{"formula": "V_O near the a-Al₂O₃/a-InGa₃Zn₂O₈ interface", "case": "interface 1, depth 3.2 Å into a-Al₂O₃, 4 aluminum neighbors", "xc": "TASK", "remark": "one site in one model; one charge is only metastable; the same calculation in HSE06 missed its lab check", "+1/0 CTL referenced to the VBM of amorphous InGa₃Zn₂O₈ [eV]": 3.46}